Computed values

1. RuCo4AlSi4 (Amm2, #38): DFT (r2SCAN) (remark: doubtful: it includes the strain energy of another functional's geometry) enthalpy of mixing ΔH_mix from the Cmmm end members RuCo4Al5 and RuCo4Si5 -55.30 meV/atom
2. RuCo4Al2Si3 (Amm2): MS-B86bl (remark: doubtful: it includes the strain energy of another functional's geometry) enthalpy of mixing ΔH_mix from the Cmmm end members RuCo4Al5 and RuCo4Si5 -70.73 meV/atom